DFT results

tetragonal AuPdYb₂Sb₂ [P4̄m2, tetragonal] by mBEEF (remark: 4f levels left out) => computed bandgap 0.00 eV
tetragonal Cu₄Ni₅Ir [P4/mmm, tetragonal] by PET-OMat-S (machine-learned potential) => formation energy 0.04 eV per atom
Ti4NbN5 [I4/mmm], on the lattice of Ti4CrN5 by r2SCAN => ⟨d_NN⟩ 2.083 Å, mean bond length between the Nb site and its 6 nearest neighbours 2.130 Å
Ba2CuO2Cl2 [I4/mmm] by GAM (remark: doubtful: it includes the strain energy of another functional's geometry) => formation energy -1.84 eV per atom
triclinic GaHgCl₄ [P1̄, triclinic], uniaxially strained by +1.2% along [100] by HSE06+D3 => lattice constant a 6.624 Å, length of lattice vector b 6.727 Å, lattice constant c 9.406 Å, density 3.855 g cm⁻³, ⟨d_NN⟩ 2.237 Å, shortest Hg nearest-neighbour distance 2.499 Å
cubic CuPdPtFe [F4̄3m, cubic] by SCAN+rVV10 => magnetic moment per atom 0.98 μ_B/atom
monoclinic VTe₃ [P2₁/m, monoclinic] by rev-vdW-DF2 => formation energy -0.19 eV per atom
rhombohedral Pb₄GeS₂Se₃ [R3̄m, rhombohedral] by PBE0 => cell volume per atom 26.8 Å³/atom
FeSn4 [P4/mcc] by r2SCAN (remark: doubtful) => density of states within about 0.4 eV of the Fermi energy 0.466 states/eV per atom
Ba6AlSnSb [P-6] by r2SCAN => cell volume per atom 43.6 Å³/atom
tetragonal Ni₆FeHf [P4/mmm, tetragonal] by LDA (VWN) => density of states within about 0.2 eV of the Fermi energy 0.546 states/eV per atom, spin polarisation of the electronic states near the Fermi level -27.15 %, maximum local spin moment 2.931 μB
trigonal MoW₅N₆ [P3m1, trigonal] by r2SCAN => cell volume per atom 11.7 Å³/atom